DFT results

With DFT (PBE), we obtain for Ca2RuNbO6 (I4/m) a density of 5.075 g/cm³, a mean distance to the nearest neighbour of 2.086 Å, a lattice constant a of 5.510 Å, a lattice constant c of 7.979 Å and a mean distance from the Ca site to its 12 nearest neighbours of 2.792 Å.

Calculations on PbTiO3 (I4/mcm, No. 140) with DFT (PBE) yield a density of 8.054 g/cm³, a mean distance to the nearest neighbour of 2.132 Å, a lattice constant a of 5.606 Å, a lattice constant c of 7.953 Å and a mean distance from the Pb site to its 12 nearest neighbours of 2.807 Å. Experimentally, PbTiO3 (P4mm) has a density of 7.94 g/cm³.

With DFT (PBEsol), we obtain for BiSc6InN8 (C2/m, No. 12) a density of 6.092 g/cm³, a mean distance to the nearest neighbour of 2.220 Å, a lattice constant a of 10.27 Å, a lattice constant b of 4.573 Å, a lattice constant c of 9.149 Å and a β of the conventional cell of 116.4 °.

With DFT (PBE), we obtain for ZrSi4CGe4 (R3m, No. 160) a density of 4.210 g/cm³, a mean distance to the nearest neighbour of 2.278 Å, a lattice constant a of 3.757 Å, a lattice constant c of 48.98 Å and a mean distance from the Zr site to its first shell of neighbours of 2.075 Å.